crystal; space group; theory; atomic volume [A^3/atom]
CdPbS2; No. 123; DFT (PBE); 24.1